porous organosilicate glass (SiCOH) with two methyl groups to three Si (modelled as Si27C18O45H54), one Kr atom, at one cell's bottleneck, centred 2.56 Å from the nearest atom of the undisturbed glass, closest contact Kr to H 2.92 Å by r2SCAN+rVV10 (remark: not checked against measurements; the glass is a bond-switching model) → energy barrier for permeation from the gas phase to the highest saddle point on the most favourable path through the glass -0.10 eV, diffusion barrier (highest point on the lowest-barrier path through the glass, relative to the lowest-energy site) 0.15 eV, zero-point contribution to the permeation barrier 0.01 eV
borophosphosilicate glass (Si$_{28}$B$_6$P$_4$O$_{75}$, B:P:Si = 3:2:14), one H2O molecule, at the bottleneck of one simulation cell, in a ring of 6 Si, 3 B, 1 P and 10 O atoms, centered 1.98 Å from the nearest atom of the unperturbed glass, shortest contact H–O 1.77 Å by r2SCAN+rVV10 (remark: not checked against measurements; the glass is a bond-switching model) → energy barrier for permeation from the gas phase to the highest saddle point on the most favourable path through the glass 0.06 eV, diffusion barrier (highest point on the lowest-barrier path through the glass, relative to the lowest-energy site) 0.79 eV, zero-point contribution to the permeation barrier 0.10 eV
glassy SiO$_2$ of low density, one Cl2 molecule, passing through a ring of 10 Si and 10 O at one periodic cell's bottleneck, centred 2.81 Å from the nearest atom of the undisturbed structure, closest contact 2.98 Å between Cl of the gas and O of the glass by r2SCAN on r2SCAN+rVV10 geometries (remark: not checked against measurements; the glass is a bond-switching model) → energy barrier for permeation from the gas phase to the highest saddle point on the most favourable path through the glass 0.16 eV, diffusion barrier (highest point on the lowest-barrier path through the glass, relative to the lowest-energy site) 0.41 eV
amorphous SiO2 with one OH group to six Si (modelled as Si36O75H6), one HF molecule, at one cell's bottleneck, in a ring of 9 Si and 9 O atoms, centred 2.17 Å from the nearest atom of the undisturbed glass, closest contact H to O 1.73 Å by rev-vdW-DF2 on r2SCAN+rVV10 geometries (remark: not checked against measurements; the glass is a bond-switching model) → energy barrier for permeation from the gas phase to the highest saddle point on the most favourable path through the glass -0.02 eV, diffusion barrier (highest point on the lowest-barrier path through the glass, relative to the lowest-energy site) 0.59 eV